| Compound | Space group | System | Functional | Remark | Result | measured |
|---|---|---|---|---|---|---|
| β-MoSi2 | P6222 | (11-20) surface, 6.1 Å film | HSE06 | - | work function 4.3 eV | MoSi2 (I4/mmm): work function = 4.73 eV |
| SrCaOsH6 | F-43m | - | SCAN | doubtful: it includes the strain energy of another functional's geometry | formation energy -0.7 eV/atom | - |
| SiGe$_5$N$_8$ | Pm, monoclinic | - | revPBE | - | computed widest gap near the Fermi level 2.309 eV; computed gap between filled and empty levels 2.309 eV | - |
| rhombohedral ordered In₀.₅Al₀.₅GaO₃ | R3, rhombohedral | - | PBE | - | shear modulus (Hill average) 81.54 GPa; Young's modulus (Hill average) 213.5 GPa; elastic constant C11 334.8 GPa; elastic constant C12 153.4 GPa; elastic constant C13 104.8 GPa; elastic constant C33 295.9 GPa | - |
| Re$_3$Se$_4$Cl | P$\bar{1}$, triclinic | free-standing 2D crystal, 1 layer | PBE+D3(BJ) | - | cleavage energy 0.4 J/m2 | - |
| Ta$_2$Nb$_3$WC$_6$(100) slab | C2/m, monoclinic | 4.7 Å film | PBEsol | - | computed band gap 0.0 eV | - |
| Cu$_2$Cd$_3$Sn$_3$O$_8$ | C2, monoclinic | neutral Cd antisite on the Sn site (site 1 of 2), 32-atom cell, from the pure elements | r2SCAN | - | formation energy 1.1 eV | - |
| α-Pt$_2$Si(101) slab | - | 9.8 Å film | PBEsol | - | surface energy 1.5 J/m2 | - |